Compound; Space group; Method; Calculated minimum direct energy gap [eV]; Median photon energy of the optical transitions [eV]
POCl3; Pmn21; B3LYP; 6.751; 12.28